First-principles data

BiInSb6Te12 (space group P1), Sn substituting for Sb (site 4 of 6), 1 in 12 | MS0 (remark: doubtful: it includes the strain energy of another functional's geometry) | substitution energy: -0.11 eV
L12 Ir₃Nb(311) surface, 5.9 Å film | BLYP | density of states within about 0.2 eV of the Fermi level: 1.126 states/eV per atom